compound  space group  system  functional  remark  E_form [eV]  lab value
AlGaMgO4  R3m  neutral O vacancy (next to 1 Ga and 3 Mg), 28-atom cell, from the pure elements  SevenNet-0 (machine-learned potential)  -  5.80  -
Pb5Sn2S4Se3  C2  neutral vacancy on the S sublattice (V(S)) (site 4 of 4), 28-site supercell, all Δμ = 0 relative to the elemental phases  PET-OMat-S (machine-learned potential)  -  2.12  -
Cu2Mn2AsSb  P4mm  neutral vacancy on the Cu sublattice (V(Cu)), 24-site supercell, all Δμ = 0 relative to the elemental phases  SevenNet-l3i5 (machine-learned potential)  -  0.03  -
InAlAsBi  Pm  neutral Bi antisite on the In site (Bi(In)) (site 1 of 2), 32-site supercell, all Δμ = 0 relative to the elemental phases  PW91  doubtful: it includes the strain energy of another functional's geometry  0.91  -
ordered Si0.5Ge0.5  Cm  neutral vacancy on the Si sublattice (V(Si)) (next to 1 Ge and 3 Si), 36-atom simulation cell, Ge-rich chemical potentials  SevenNet-l3i5 (machine-learned potential)  -  1.72  -
HfCr2  P63/mmc  neutral Cr vacancy (site 1 of 2), 36-atom cell, Hf-rich  r²SCAN  -  3.58  -
Mg5ZnO6  Cmmm  neutral O vacancy (site 3 of 4), 24-atom cell, from the pure elements  PBE+D4  doubtful: it includes the strain energy of another functional's geometry  5.60  -
SrNi2As2  I4/mmm  neutral Ni vacancy, under +1.2% of biaxial strain in the (001) plane (on the ordered crystal's own axes), 25-atom cell, from the pure elements  SevenNet-l3i5 (machine-learned potential)  -  0.65  -
GeBi2Te4  -  neutral vacancy on the Te sublattice (V(Te)) (3-fold site) in a sheet, 28-site supercell, all Δμ = 0 relative to the elemental phases  PET-OMat-S (machine-learned potential)  -  1.37  -
TiGeO4  Cmmm  neutral vacancy on the O sublattice (V(O)) (next to 1 Ge and 2 Ti), 24-site supercell, all Δμ = 0 relative to the elemental phases  LDA  doubtful: it includes the strain energy of another functional's geometry  4.79  -
BaPbZr2O6  Amm2  neutral vacancy on the O sublattice (V(O)) (3-fold site), 30-site supercell, all Δμ = 0 relative to the elemental phases  SCAN  doubtful: it includes the strain energy of another functional's geometry  5.39  -
ThCl4  I41/amd  neutral vacancy on the Cl sublattice (V(Cl)), 30-atom simulation cell, Cl-rich chemical potentials  LDA  doubtful: it includes the strain energy of another functional's geometry  3.92  -
AlBNAs  P1  neutral vacancy on the Al sublattice (V(Al)), 36-site supercell, all Δμ = 0 relative to the elemental phases  PET-OMAD-S (machine-learned potential)  -  -0.46  -
YIn2AlO6  R3  neutral O vacancy (site 2 of 2), 40-atom cell, from the pure elements  PBEsol  -  4.53  -
4H-Ge  -  neutral H in an interstitial position (H(i)), 72-site supercell, all Δμ = 0 relative to the elemental phases  PBEsol  doubtful  1.14  -
Mg2CdZnO4  P3m1  neutral vacancy on the Mg sublattice (V(Mg)) (site 2 of 2), 32-site supercell, all Δμ = 0 relative to the elemental phases  MS2  doubtful: it includes the strain energy of another functional's geometry  8.26  -
TiAlO3  R3c  neutral vacancy on the Ti sublattice (V(Ti)), 40-site supercell, all Δμ = 0 relative to the elemental phases  vdW-DF-C09  doubtful: it includes the strain energy of another functional's geometry  0.96  -
Nb3W2C2N3  P3m1  neutral vacancy on the W sublattice (V(W)) (site 1 of 2), 40-site supercell, all Δμ = 0 relative to the elemental phases  vdW-DF  doubtful: it includes the strain energy of another functional's geometry  4.50  -
LiAl  R-3m  neutral Li vacancy, under +2% of biaxial strain in the (111) plane, 32-atom cell, Li-rich  PBE  doubtful: it includes the strain energy of another functional's geometry  0.42  -
Ag  Fm-3m  neutral Ag vacancy, 27-atom cell, from the pure elements  r²SCAN  doubtful  0.72  Ag (Fm-3m): vacancy formation energy 1.13 eV
CaB6  Pm-3m  neutral vacancy on the B sublattice (V(B)), 56-atom simulation cell, B-rich chemical potentials  PBEsol  -  4.44  -
NaLaNi4Si2  P-6m2  neutral vacancy on the Ni sublattice (V(Ni)) (site 2 of 2), 32-site supercell, all Δμ = 0 relative to the elemental phases  LDA  doubtful: it includes the strain energy of another functional's geometry  0.84  -
CoNi3GeSi3  Pm  neutral Ge antisite on the Ni site (Ge(Ni)) (next to 2 Co, 2 Ge, 2 Ni and 4 Si), 32-site supercell, all Δμ = 0 relative to the elemental phases  PET-OMat-S (machine-learned potential)  -  2.49  -
V  Im-3m  neutral H interstitial, 32-atom cell, from the pure elements  MACE-MPA-0 (machine-learned potential)  -  -0.48  -